Computed values

At the r²SCAN+rVV10 level, SiH2(NHtBu)2 adsorbed on fluorinated bixbyite Y2O3(111), with 3.1 bridging F per nm² (intact molecule, surface coverage 0.52 nm^-2) shows a shortest bond from adsorbate N to surface Y of 2.54 Å, a shortest bond from adsorbate H to surface Y of 2.34 Å, a shortest bond from adsorbate Si to surface O of 1.72 Å, a largest change in Si-N bond length on adsorption of 0.109 Å, a largest change in Si-H bond length on adsorption of 0.098 Å and a largest change in C-N bond length on adsorption of 0.023 Å.